According to HSEsol+SOC, CsScH2P2O8 in P21/c (+1.5% uniaxial strain along [100]) (remark: doubtful) has a direction-averaged hole mass m_h (harmonic mean) of 3.077 m0.